DFT results

When SrScIr4 [F-43m] (on the lattice of SrYIr4) is calculated with HISS, the density of electronic states g(E) within roughly 0.2 eV on either side of the Fermi level is 0.649 states/eV per atom.
When tetragonal PdTa4 [I4/mmm, No. 139] is calculated with r2SCAN meta-GGA, the V/N is 17.4 Å³ per atom.
When rhombohedral AgAuMgSr [R3m, No. 160] is calculated with r2SCAN meta-GGA, the resistivity ρ at 300 K is 10.2 μΩ-cm.
When monoclinic CuGa2LiS2Se2 [C2, No. 5] ((010)-plane biaxial strain: -1.2%) is calculated with r2SCAN meta-GGA (remark: without LO-TO splitting), the ω_max(Γ) is 412 1/cm.
When orthorhombic N3Ti4 [Cmmm, No. 65] (uniaxial [010] strain of -2.25%) is calculated with DFT (PBEsol), the lowest zone-center optical phonon frequency (negative if imaginary) is 225.7 1/cm.
When BaCu2SiTe3Se [Cm] is calculated with DFT (PBEsol), the V/N is 26.6 Å³ per atom.
When orthorhombic PtRu2Sc3 [Cmmm, No. 65] is calculated with DFT (PBEsol), the density of electronic states g(E) within roughly 0.2 eV on either side of the Fermi level is 0.431 states/eV per atom, the isotropic shear modulus μ (Hill approximation) is 70.74 GPa, the Hill-averaged Young's modulus is 184.9 GPa, the direction-averaged Drude plasma frequency is 5.474 eV, the ρ × λ (directional average) is 11.59 10⁻¹⁶ Ω m² and the Poisson's ratio from the Hill-averaged bulk and shear moduli is 0.307.
We ran HSE06 hybrid DFT on monoclinic PbSi5 [C2/m, No. 12] ((001)-plane biaxial strain: +2.4%) and found that its calculated Eg (direct) is 0.691 eV, its strain energy is 14.27 meV atom⁻¹ and its average in-plane normal stress (+ tensile, − compressive) is 4.050 GPa.
We ran r2SCAN meta-GGA on tetragonal AlBaGa2Mg [I-4m2, No. 119] and found that its density of electronic states g(E) within roughly 0.2 eV on either side of the Fermi level is 0.332 states/eV per atom.
We ran SevenNet-l3i5 (machine-learned potential) on FeB-type SiTi ((001)-plane biaxial strain: -0.5%) and found that its V/N is 14.8 Å³ per atom.
When tetragonal CsH2I4K [I422, No. 97] is calculated with DFT (PBEsol), the calculated Eg is 3.74 eV.
When tetragonal Cl4Fr2I2Mn [I4/mmm, No. 139] ((001)-plane biaxial strain: +1%, cell clamped out of plane) is calculated with HSE06 hybrid DFT, the magnetic moment is 0.33 μ_B/atom.